Computed values

crystal & space group & theory & current spin polarization along the optimal direction [%] & largest altermagnetic band splitting [eV] & mean altermagnetic band splitting [eV] & energy gain of the most stable altermagnetic configuration over the lowest non-altermagnetic one [meV per magnetic atom] \\
\hline
Co$_2$InSe$_4$ & P$\bar{4}$2m & r²SCAN & 0.0 & 0.00 & 0.000 & -5.1 \\